First-principles data

r²SCAN+rVV10 gives a freestanding Hf₀.₅Zr₀.₅O₂ membrane with (001) faces and 8 cation layers, derived from the tetragonal P42/nmc polymorph (indices defined for lattice constants 3.6, 3.6, 5.2 Å, hafnium and zirconium occupying alternate planes, double-sided adsorption with 2 H₂O per side in a 26 Å² cell) (remark: this method missed its lab check; it may have no barrier to the lower form; only metastable) a surface formation energy (mean of both faces, relative to the crystal and free H2O at 0 K) of 0.00 J m-2 and an average adsorption energy E_ads per H₂O molecule, referenced to the clean slab (negative if favourable) of -1.362 eV.
one-shot HSE06 on r²SCAN+rVV10 orbitals and geometries predicts that a slab model of the orthorhombic Pca21 ZrO₂ (100) surface (free-standing, 3 cation layers) (polar axis along c, clean surfaces) (remark: not checked against measurements; it may have no barrier to the lower form; only metastable) has a surface formation energy (mean of both faces) of 1.77 J m-2 and an energy with respect to the bulk monoclinic (P21/c) phase of 1010.0 meV per cation.
r²SCAN+rVV10 predicts that a freestanding HfO₂ membrane with (112) faces and 8 cation layers, derived from the tetragonal P42/nmc polymorph (hkl in the 3.6 × 3.6 × 5.2 Å cell setting, 3 HCl/36 Å² adsorbed on each face) (remark: not checked against measurements; it may have no barrier to the lower form; only metastable) has a surface formation energy (mean of both faces, relative to the crystal and free HCl at 0 K) of -0.28 J m-2, a relative energy (references: bulk monoclinic P21/c and free HCl, 0 K) of 47.7 meV per cation and an energy relative to the most stable structure found for this film of 72 meV per cation.
r²SCAN on r²SCAN+rVV10 geometries gives an unsupported (001) slab of rutile TiO₂ (space group P42/mnm) containing 10 cation layers (2×2 in-plane cell, uptake of 8 HF per face per 84 Å²) (remark: not checked against measurements) a surface formation energy (mean of both faces, relative to the crystal and free HF at 0 K) of -1.09 J m-2 and an average adsorption energy E_ads per HF molecule, referenced to the clean slab (negative if favourable) of -1.658 eV.
r²SCAN+rVV10 predicts that a free-standing (110) film of 10 cation layers cut from zinc blende (F-43m) ZnO (indexing cell 4.5 × 4.5 × 4.5 Å, surface cell 2×2, HF coverage per face: 3 per 58 Å²) (remark: not checked against measurements) has a surface formation energy (mean of both faces, relative to the crystal and free HF at 0 K) of -0.17 J m-2, a 0 K formation energy E_form relative to wurtzite bulk (P63mc) and HF(g) of -13.6 meV per cation, a relative energy of the parent bulk structure with respect to wurtzite (P63mc) of 17.1 meV per cation and an average adsorption energy E_ads per HF molecule, referenced to the clean slab (negative if favourable) of -1.834 eV.
In experiments on Ni (Fm-3m), the mean surface energy is 1.94 J/m² (at melting point, in vacuum, zero creep). r²SCAN+rVV10 on rescaled PBEsol geometries gives the (775) surface of Ni (Fm-3m) (unreconstructed, vicinal to (111)) (remark: not checked against measurements) a surface formation energy of 2.60 J m-2.
r²SCAN+rVV10 gives the 6-cation-layer free-standing (001) slab of C2/m θ-Al₂O₃ (11.8 x 2.9 x 5.6 Å reference cell for hkl, uncovered surfaces) (remark: not checked against measurements) a surface formation energy (mean of both faces) of 2.31 J m-2 and an excess energy over the bulk α (corundum-type, R-3c) phase of 488.0 meV per cation.